DFT results

r2SCAN+rVV10, from the optical spectrum run on Pd₆TlTe₂ (I4mm, tetragonal) finished: plasma energy of the free electrons = 3.08 eV